crystal & space group & theory & average volume per atom [Å3/atom] \\
\hline
SrCaZnWO6 & Pc & PET-OMAD-S (machine-learned potential) & 12.0 \\
chalcopyrite CdSiAs2 & - & PET-OMAD-S (machine-learned potential) & 23.7 \\